First-principles data

We ran DFT-r2SCAN on the silicon-hydrogen pair (Si_In–Hᵢ) in CuAu-I ordered In₀.₅Ga₀.₅As (space group #115) (In and Ga in alternate (001) planes (the real alloy is mostly random), charge 0, atom: As with 1 Si at 2.39 Å, 2 Ga at 2.51 to 2.52 Å and 1 In at 2.65 Å, 2.4 Å from the defect) and found that its ground-state Bader charge of As is -0.76 e and its Bader charge difference Δq of As (defective minus pristine crystal) is -0.07 e.
We ran DFT-r2SCAN on a silver-on-gallium substitution (Ag_Ga) in gallium arsenide (GaAs) (charge state -2) and found that its average Bader charge of 4 As atoms 2.5 Å from the defect center is -0.59 e and its average Bader charge of 11 Ga atoms 4.0 Å from the defect center is 0.66 e.
We ran DFT-r2SCAN on the vacancy-hydrogen pair (Va_Al–Hᵢ) in aluminum arsenide (AlAs) (charge -2, atom: As with 1 H at 1.51 Å and 3 Al at 2.46 Å, 1.5 Å from the defect) and found that its ground-state Bader charge of As is -1.23 e and its Bader charge difference Δq of As (defective minus pristine crystal) is 0.76 e.
When a surface As atom (bonded to 3 In, and to Si of the adsorbate; 0.3 Å below the adsorbate-free surface's top heavy atom) beside the adsorbed product of the step SiMe3(NMe2) → SiMe3* + NMe2* on clean (110) surface of InAs (at a coverage of 0.64/nm²) is calculated with r²SCAN on r²SCAN+rVV10 geometries (remark: the product may have lower forms), the Bader charge on As in the ground state is -1.01 e and the Bader charge on core-ionised As, counting the hole's positive charge is -0.98 e.